DFT results

Crystal & Symmetry & System & Functional & Remark & Result & experiment \\
\hline
zinc-blende GaAs & No. 216 & Zn_Ga-As_Ga, in its lowest form at each charge & HSE06 & - & (+/0) defect level above the top of the valence band 0.73 eV; pressure coefficient of the (+1/0) transition level relative to the valence band maximum 16 meV/GPa; pressure coefficient of the (+1/0) transition level relative to the conduction band, as depth below the CBM 101 meV/GPa & - \\
wurtzite GaN & No. 186 & Ge_Ga-Fe_Ga, net spin 5 μB at charge +1 and 4 μB at charge 0 & HISS & this method missed its lab check & (+/0) defect level above the top of the valence band 2.23 eV; (+/0) defect level below the bottom of the conduction band 1.83 eV & - \\
zinc-blende GaP & - & V_P, net spin 1 μB at charge -2 and 0 μB at charge -3 & HSE06 & one charge is never the lowest (negative U); the same atoms are lower as another defect & (2-/3-) defect level above the top of the valence band 2.04 eV; (2-/3-) defect level below the bottom of the conduction band 0.22 eV & - \\
alpha-Al2O3 & R-3c & Hf on Al's site next to N on O's site, in its lowest form at each charge & HSE06 & not checked against measurements & (0/-) defect level above the top of the valence band 7.48 eV; pressure coefficient of the (0/-1) transition level relative to the valence band maximum 14 meV/GPa; pressure coefficient of the (0/-1) transition level relative to the conduction band, as depth below the CBM 38 meV/GPa & - \\
rutile SnO2 & No. 136 & Cr_Sn, in its lowest form at each charge & r²SCAN & not checked against measurements & (0/-) defect level above the top of the valence band 1.28 eV; pressure coefficient of the (0/-1) transition level relative to the valence band maximum 25 meV/GPa; pressure coefficient of the (0/-1) transition level relative to the conduction band, as depth below the CBM 28 meV/GPa & - \\
diamond cubic Si & Fd-3m & Au on Si's site next to S on Si's site, net spin 2 μB at charge +1 and 1 μB at charge 0 & HSE06 & the spin is unsure & (+/0) defect level above the top of the valence band 0.52 eV; (+/0) defect level below the bottom of the conduction band 0.62 eV & - \\
β-Si3N4 & - & H_i-Ge_Si, net spin 0 μB at charge +1 and 1 μB at charge 0 & r²SCAN & it has rearranged away from the named sites; one charge is never the lowest (negative U); this method missed its lab check & (+/0) defect level above the top of the valence band 2.90 eV; (+/0) defect level below the bottom of the conduction band 2.09 eV & - \\
galena (PbS) & - & Rh_Pb & HSE06 & spin-orbit coupling matters here, and is left out; less sure for a partly filled d or f shell; this method missed its lab check & (+/0) defect level above the top of the valence band 0.48 eV; (+/0) defect level below the bottom of the conduction band 0.32 eV & - \\
cristobalite-like GeSe2 & No. 122 & Ca_Ge & r2SCAN+rVV10 with HSE06 band edges & - & (0/2-) defect level above the top of the valence band 1.14 eV; (0/2-) defect level below the bottom of the conduction band 1.24 eV & - \\
monolayer 1T-PtSe2 (free-standing) containing CO_Se & - & - & rev-vdW-DF2 & an unsure charge correction; such values missed their lab check & (2+/+) defect level above the top of the valence band -0.74 eV; (2+/+) defect level below the bottom of the conduction band 2.05 eV; Fermi-level position of the +2/+1 charge-state transition, with the vacuum level as zero -6.61 eV & - \\
ordered Ga0.75Al0.25P & No. 215 & Ir_Ga, an ordered alloy & HSE06 & spin-orbit coupling matters here, and is left out; less sure for a partly filled d or f shell; a charge may not be stable; a lower state may be missing & (2+/+) defect level above the top of the valence band 0.17 eV; (2+/+) defect level below the bottom of the conduction band 2.12 eV & - \\
α-quartz SiO2 & - & Zr_Si-S_O, net spin 1 μB at charge +3 and 0 μB at charge +2, in a metastable form at charge +2 & DD-r2SCAN & it has rearranged away from the named sites; an unsure charge correction & (3+/2+) defect level above the top of the valence band 2.76 eV; (3+/2+) defect level below the bottom of the conduction band 7.82 eV & - \\
cubic InP & No. 216 & Mn_In, in its lowest form at each charge & r²SCAN & - & (0/-) defect level above the top of the valence band 0.17 eV; pressure coefficient of the (0/-1) transition level relative to the valence band maximum 12 meV/GPa; pressure coefficient of the (0/-1) transition level relative to the conduction band, as depth below the CBM 73 meV/GPa & InP (F-43m): defect level above the valence band = 220 meV (for Mn, acceptor, substitutional on In site, photo-ionization absorption) \\
monoclinic HfO2 & - & V_O-V_Hf, on the O site with 3 Hf neighbours at a mean 2.08 Å, net spin 2 μB at charge +2 and 1 μB at charge +1 & DD-r2SCAN & - & (2+/+) defect level above the top of the valence band 1.10 eV; (2+/+) defect level below the bottom of the conduction band 5.48 eV & - \\
3C-SiC & No. 216 & Pt_Si, net spin 2 μB at charge 0 and 3 μB at charge -1 & HSE06 & the spin is unsure & (0/-) defect level above the top of the valence band 1.74 eV; (0/-) defect level below the bottom of the conduction band 0.49 eV & - \\
wurtzite AlN & - & N_i, net spin 1 μB at charge +2 and 2 μB at charge +1 & r²SCAN & one charge would lose its carrier to a band; this method missed its lab check & (2+/+) defect level above the top of the valence band -0.02 eV; (2+/+) defect level below the bottom of the conduction band 4.93 eV & - \\
sinoite (Si2N2O) & - & Sb_Si, net spin 0 μB at charge +1 and 1 μB at charge 0 & DD-r2SCAN & - & (+/0) defect level above the top of the valence band 4.04 eV; (+/0) defect level below the bottom of the conduction band 4.01 eV & - \\
ordered inverse spinel SnZn2O4 & No. 91 & N_i & HSE06 & a lower state may be missing; the host's gap may be too narrow; this method missed its lab check & (3+/2+) defect level above the top of the valence band 1.07 eV; (3+/2+) defect level below the bottom of the conduction band 2.24 eV; (2+/+) defect level above the top of the valence band 1.57 eV; (2+/+) defect level below the bottom of the conduction band 1.74 eV; (+/0) defect level above the top of the valence band 2.26 eV; (+/0) defect level below the bottom of the conduction band 1.05 eV & - \\
Re adatom on free-standing monolayer 2H-WSe2 & - & - & r2SCAN+rVV10 & the same atoms are lower as another defect; such values missed their lab check & (+/0) defect level above the top of the valence band 0.29 eV; (+/0) defect level below the bottom of the conduction band 1.41 eV; Fermi-level position of the +1/0 charge-state transition, with the vacuum level as zero -5.05 eV; (0/-) defect level above the top of the valence band 1.07 eV; (0/-) defect level below the bottom of the conduction band 0.63 eV; Fermi-level position of the 0/-1 charge-state transition, with the vacuum level as zero -4.27 eV & - \\
zinc-blende Si0.5Ge0.5 & No. 216 & Ag_Si, an ordered alloy, net spin 2 μB at charge -1 and 1 μB at charge -2 & DD-r2SCAN & the spin is unsure & (-/2-) defect level above the top of the valence band 0.86 eV; (-/2-) defect level below the bottom of the conduction band 0.24 eV & - \\
extra Ti atom in porous organosilicate dielectric (SiCOH) with 2 CH3 : 3 Si & - & mean over cells' lowest sites & HSE06 on r2SCAN geometries & not checked against measurements; the glass is a bond-switching model & (2+/+) defect level above the top of the valence band 3.32 eV; (+/0) defect level above the top of the valence band 4.29 eV & - \\
sphalerite-type CdTe & - & Ge_Cd, net spin 0 μB at charge +2 and 1 μB at charge +1 & HISS & this method missed its lab check & (2+/+) defect level above the top of the valence band 0.70 eV; (2+/+) defect level below the bottom of the conduction band 1.15 eV & - \\
Mn interstitial in a-Al2O3 & - & mean over cells' lowest sites & r²SCAN & not checked against measurements; a learned potential made the glass; an electronic state is unsure & (2+/0) defect level above the top of the valence band 3.54 eV & - \\
tetragonal TiSrO3 & - & Ag_Ti, net spin 2 μB at charge -1 and 1 μB at charge -2 & HISS & depends on the cell's size; may include a distortion of the host itself; this method missed its lab check & (-/2-) defect level above the top of the valence band 1.83 eV; (-/2-) defect level below the bottom of the conduction band 2.23 eV & - \\